Relaxed structures from a DFT study of the etch step (*C)3CH + HCl(g) → (*C)3CCl + H2(g) (HCl replacing H) on diamond(111), with one H on each top C atom

They can include metastable forms, forms that only their symmetry keeps from distorting, and reference structures, such as a clean host or a free molecule. Many lattices were held, and may come from another functional. Learned potentials proposed many of the starting structures, and made any amorphous part.

A slab (96 C, 1 Cl and 31 H atoms), relaxed in r2SCAN+rVV10 with the first 48 atoms held:
128
Lattice="10.0616 0 0 -5.0308 8.7136 0 0 0 22.5" pbc="T T F"
H 1.258 0.726 6
H 3.773 0.726 6
H 6.288 0.726 6
H 8.804 0.726 6
H 0 2.905 6
H 2.515 2.905 6
H 5.031 2.905 6
H 7.546 2.905 6
H -1.258 5.083 6
H 1.258 5.083 6
H 3.773 5.083 6
H 6.288 5.083 6
H -2.515 7.261 6
H 0 7.261 6
H 2.515 7.261 6
H 5.031 7.261 6
C 1.258 0.726 7.101
C 3.773 0.726 7.101
C 6.288 0.726 7.101
C 8.804 0.726 7.101
C 0 2.905 7.101
C 2.515 2.905 7.101
C 5.031 2.905 7.101
C 7.546 2.905 7.101
C -1.258 5.083 7.101
C 1.258 5.083 7.101
C 3.773 5.083 7.101
C 6.288 5.083 7.101
C -2.515 7.261 7.101
C 0 7.261 7.101
C 2.515 7.261 7.101
C 5.031 7.261 7.101
C 0 0 7.615
C 2.515 0 7.615
C 5.031 0 7.615
C 7.546 0 7.615
C -1.258 2.178 7.615
C 1.258 2.178 7.615
C 3.773 2.178 7.615
C 6.288 2.178 7.615
C -2.515 4.357 7.615
C 0 4.357 7.615
C 2.515 4.357 7.615
C 5.031 4.357 7.615
C -3.773 6.535 7.615
C -1.258 6.535 7.615
C 1.258 6.535 7.615
C 3.773 6.535 7.615
C 0.001 0 9.152
C 2.515 0 9.152
C 5.031 0 9.153
C 7.546 0 9.153
C -1.258 2.178 9.153
C 1.258 2.178 9.156
C 3.773 2.178 9.153
C 6.289 2.179 9.153
C -2.515 4.357 9.153
C 0 4.357 9.156
C 2.516 4.357 9.156
C 5.031 4.357 9.153
C -3.773 6.536 9.152
C -1.258 6.535 9.156
C 1.258 6.535 9.156
C 3.773 6.535 9.156
C 0 1.451 9.665
C 2.516 1.451 9.665
C 5.031 1.452 9.666
C 7.546 1.452 9.666
C -1.258 3.63 9.666
C 1.258 3.634 9.67
C 3.774 3.63 9.666
C 6.289 3.631 9.665
C -2.516 5.809 9.665
C 0.003 5.807 9.67
C 2.512 5.807 9.67
C 5.032 5.809 9.665
C -3.773 7.987 9.665
C -1.258 7.988 9.665
C 1.258 7.988 9.666
C 3.774 7.988 9.665
C 0 1.451 11.209
C 2.516 1.451 11.209
C 5.031 1.452 11.212
C 7.546 1.452 11.212
C -1.259 3.63 11.212
C 1.258 3.624 11.23
C 3.775 3.63 11.212
C 6.288 3.631 11.212
C -2.517 5.81 11.209
C -0.006 5.812 11.23
C 2.521 5.812 11.23
C 5.032 5.81 11.209
C -3.773 7.988 11.212
C -1.259 7.988 11.209
C 1.258 7.989 11.212
C 3.774 7.989 11.209
C 1.258 0.726 11.699
C 3.773 0.726 11.698
C 6.289 0.727 11.7
C 8.804 0.726 11.698
C -0.006 2.898 11.704
C 2.521 2.898 11.703
C 5.032 2.904 11.7
C 7.546 2.904 11.7
C -1.266 5.081 11.704
C 1.258 5.083 11.699
C 3.781 5.081 11.703
C 6.289 5.083 11.698
C -2.516 7.261 11.698
C -0.003 7.269 11.703
C 2.518 7.27 11.703
C 5.031 7.262 11.699
H 1.258 0.729 12.804
H 3.771 0.725 12.804
H 6.288 0.726 12.806
H 8.806 0.725 12.804
H -0.012 2.885 12.804
H 2.527 2.886 12.804
H 5.03 2.905 12.806
H 7.546 2.905 12.806
H -1.28 5.082 12.804
H 3.795 5.082 12.804
H 6.289 5.085 12.804
H -2.514 7.26 12.804
H -0.01 7.281 12.804
H 2.526 7.281 12.804
H 5.029 7.26 12.804
Cl 1.258 5.083 13.572
